GaInNAs (#160), pressurized to 3 GPa by PBE+rVV10L → DOS within ~0.2 eV of EF 0.243 states/eV per atom
chalcopyrite AgAlTe2, ε_biax = +0.75% in the (001) plane by SevenNet-l3i5+D3(BJ) (machine-learned potential) → E(ε) − E(0) 0.338 meV/atom, average in-plane stress (tensile positive) 0.239 GPa
Ba2ZrHfO6 (#225) by MACE-MPA-0+D3(BJ) (machine-learned potential) → mean atomic volume 14.9 Å^3/atom
Sr3Nb2TiO9 (#164), under uniaxial strain of +1.5% in the [0001] direction by GGA-PBEsol → DOS within ~0.4 eV of EF 0.218 states/eV per atom, E(ε) − E(0) 1.677 meV/atom, uniaxial stress σ (positive in tension) 3.015 GPa
CsAsF6 (#148) by RPBE → computed energy gap 5.07 eV
Pb2BiTaO6 (#123) by vdW-DF-C09 (remark: doubtful) → DOS within ~0.2 eV of EF 0.168 states/eV per atom
NaCl-type KBr by SCAN → me* 0.39 m0; vs experiment: electron mass = 0.7 m_e (polaron, cyclotron resonance)
Ru2PtNi (#10), at the lattice parameters of Fe2PtNi by GGA-PBE → magnetic moment per atom 0.00 μB per atom
InGa3N3Sb (#156), ε_biax = -2.4% in the (0001) plane by LDA → mean atomic volume 14.5 Å^3/atom
Al7P4As3 (#8) by GGA-PBEsol → hole effective mass (harmonic mean over directions) 0.304 m0
Sn2Pb4C3Ge3 (P3m1) by r²SCAN → enthalpy of formation 0.83 eV atom⁻¹
InGa2P2Sb (P3m1) by PET-MAD-S 1.6 (machine-learned potential) → enthalpy of formation -0.26 eV atom⁻¹
SiGeO4 (I41md), -1% uniaxial strain along [001] by PET-MAD-S 1.6 (machine-learned potential) (remark: without LO-TO splitting) → highest phonon wavenumber at q = 0 (without LO–TO splitting) 900 cm⁻¹
LiAlS2 (#156), ε_biax = +3% in the (0001) plane by WC → lowest Γ-point phonon frequency excluding acoustic modes (imaginary reported as negative) 89.11 cm⁻¹
KLaSn2O6 (P4/mmm) by r²SCAN → enthalpy of formation -2.41 eV atom⁻¹
Sn2GeSi (#25) by r²SCAN → computed energy gap 0.00 eV
MgZnO2 (#15) by r²SCAN → mean atomic volume 9.5 Å^3/atom
RbLaS2 (#166), under uniaxial strain of -0.8% in the [0001] direction by GGA-PBEsol → lowest Γ-point phonon frequency excluding acoustic modes (imaginary reported as negative) 70.62 cm⁻¹, mean clamped-ion dielectric constant 4.840, n∞ (orientational average) 2.200, double refraction (ne − no) -0.277
ZnPb3 (#225) by PET-OMat-S (machine-learned potential) → enthalpy of formation 0.13 eV atom⁻¹
La2PbHfO6 (R-3), at 4 GPa by vdW-DF-cx → me* 1.84 m0
In4TeSe2S (#8) by MACE-MPA-0 (machine-learned potential) (remark: without LO-TO splitting) → highest phonon wavenumber at q = 0 (without LO–TO splitting) 285 cm⁻¹
Pb2SnTiO6 (#25), at the lattice parameters of Ba2SnTiO6 by HSE06 → computed smallest direct gap 3.060 eV
Mg3ZnO4 (#221), pressurized to 15 GPa by PBE+D4 → mean atomic volume 9.0 Å^3/atom
InAlN2 (#166), ε_biax = +0.5% in the (0001) plane by optB88-vdW → mean atomic volume 11.1 Å^3/atom